Calculated properties

At the r2SCAN level, monoclinic NbWTi2O8 (Cm) shows a density of states within about 0.4 eV of the Fermi energy of 0.150 states/eV per atom.
At the PBE level, cubic PdSe2 (Pa-3) shows a density of states within about 0.4 eV of the Fermi energy of 0.563 states/eV per atom.